Q: What does r2SCAN meta-GGA give for Cu$_3$Al$_{13}$O$_{26}$H$_{10}$ (R$\bar{3}$m, rhombohedral)?
A: The energy of formation is -2.42 eV/atom.

Task: estimate the DFT (PBEsol) result for V$_2$H (C222, orthorhombic).
Answer: energy of formation -0.20 eV/atom

Q: What does r2SCAN meta-GGA give for wurtzite Ge$_{0.5}$Si$_{0.5}$ (P6$_3$mc, hexagonal)?
A: The energy of formation is 0.03 eV/atom.

Q: What does r2SCAN meta-GGA give for TaNb$_4$C$_4$N (C2/m, monoclinic)?
A: The energy of formation is -0.76 eV/atom.